DFT results

Cs₂AuAs [Cmcm] was studied in r2SCAN, where its hole eff. mass (directional harmonic avg.) equals 0.993 mₑ.
TlCu₃SeS [C2/m] was studied in r2SCAN+SOC (remark: doubtful: it includes the strain energy of another functional's geometry), where its E_form equals -0.24 eV atom⁻¹.